DFT results

RPA (VASP) predicts that O/Re(0001) at +5% strain has a O adsorption energy from 1/2 to 1 ML of -3.38 eV.
HSE06 (VASP, on relaxed structures, arrangements: 3, test path: True) gives As migration along the O–Ge–O path (Ge substituting for Si⁴⁺) at the Si(001)/SiO2 interface (model A, around site 28, Si–O–Si angles of 148° and 148°) a migration barrier of 0.89 eV.
r2SCAN (our DFT code, on a learned potential's structure, mesh ang: 24) predicts that a Σ13(320) grain boundary in Ir with Cl for its roomy atom has a segregation energy per defect of -3.35 eV.
DFT-HSE06 predicts that the elementary diffusion step of antimony along an O-Si⁴⁺-O linkage in amorphous SiO2 (structure C, around site 60, Si-O-Si bridging angles 131° and 129°) has a formation energy relative to the atom in crystalline Si of 3.60 eV, an energy change in the hop of 0.470 eV and a migration barrier of 1.87 eV.